Simulation summary

1. AcCuF6 (C2/m), at 2.5 GPa: DFT-HSE06 net magnetization 0.00 μ_B/atom
2. Ni2Pt2Co (#107): LDA (VWN) net magnetization 0.72 μ_B/atom
3. Co4AgRuAl4 (P2/m): DFT-PBEsol net magnetization 0.51 μ_B/atom
4. iron palladium (#141), +1% biaxial strain parallel to (001): DFT-HSE06 net magnetization 1.84 μ_B/atom [measured: unstrained FePd (disordered fcc, Fm-3m): saturation moment per atom 1.5 μB (298 K, atomically disordered)]